Formula; Space group; Theory; Cell length a [angstrom]; Unit-cell parameter b [angstrom]; c [angstrom]
orthorhombic GeVFeO4; P212121; PBE+U; 5.074; 6.237; 10.72